First-principles data

crystal & system & method & remark & result \\
\hline
free-standing (110) slab of tetragonal (P42/nmc) Hf$_{0.5}$Zr$_{0.5}$O$_{2}$ with 4 cation layers & indexed on a 3.6 × 3.6 × 5.2 Å cell, Hf and Zr in alternate planes, in-plane lattice relaxed, with areas as cut, bare, held to its symmetry & one-shot HSE06 on r2SCAN+rVV10 orbitals and geometries & not checked against measurements; keeps its phase only while its symmetry is held; the k-mesh can miss a band edge & ionisation energy (mean of both faces) 8.37 eV; electron affinity χ (two-surface average) 3.68 eV; computed energy gap (counting any surface states) 4.7 eV \\
polar o-phase (Pca21) ZrO$_{2}$ (101) film with 4 layers of metal ions and vacuum on both sides & polar c axis, bare surfaces & one-shot HSE06 on r2SCAN+rVV10 orbitals and geometries & not checked against measurements; the k-mesh can miss a band edge & ionization potential E$_{vac}$ − E$_{VBM}$ at the positively polarized surface 6.08 eV; IE of the P⁻ face 7.06 eV; χ (P⁺ surface) 1.62 eV; E$_{vac}$ − E$_{CBM}$ at the negative polar face 2.60 eV; computed energy gap (counting any surface states) 4.5 eV \\
a free-standing (100) film of 6 cation layers cut from polar orthorhombic (Pca21) HfO2 & polar axis c, at +3% biaxial strain, bare & one-shot HSE06 on r2SCAN+rVV10 orbitals and geometries & not checked against measurements; it may have no barrier to the lower form; only metastable; the k-mesh can miss a band edge & ionisation energy (mean of both faces) 8.19 eV; electron affinity χ (two-surface average) 2.46 eV; computed energy gap (counting any surface states) 5.7 eV \\